## AuScBaS$_3$ in P2$_1$/m, #11
DFT (r2SCAN) results
remark: doubtful: the gap is so narrow that the bands may be inverted
electron effective mass: 0.42 mₑ

## Zn$_2$CaRb$_2$Se$_3$S in Cm, #8
DFT-PBEsol results
electron effective mass: 0.23 mₑ

## Cd$_4$BeS$_5$ in I$\bar{4}$, #82
DFT (r2SCAN) results
electron effective mass: 0.19 mₑ

## SrH$_2$S$_2$ in P$\bar{3}$m1, #164, sheet, 2-layer-thick film
DFT (LDA) results
electron effective mass: 0.38 mₑ